Computed values

Q: What does HSE06 give for In₂GaAl₂P₅ (R3m, #160) (under 1 GPa pressure)?
A: The computed band gap is 1.91 eV.

Task: estimate the PBEsol0 result for ZnGeSe₂ (R3m, #160).
Answer: computed band gap 2.16 eV

Task: estimate the LAK result for Al₃NiPt₄ (I4/mmm, #139).
Answer: computed band gap 0.00 eV

Task: estimate the LDA (VWN) result for ilmenite-type zinc metatitanate.
Answer: computed band gap 3.10 eV
When it is measured, the band gap is 3.1 eV.